Simulation summary

When the (100) surface of Ir4Pd (C2/m) (11.9 Å film) is calculated with DFT-PBE, the average nearest-neighbor distance is 2.647 Å, the geometric slab thickness excluding atomic radii is 10.72 Å and the minimum interatomic distance is 2.564 Å. We ran DFT-PBEsol on the B1 InP(001) surface (8.2 Å film) and found that its average nearest-neighbor distance is 2.691 Å, its geometric slab thickness excluding atomic radii is 5.568 Å and its minimum interatomic distance is 2.651 Å.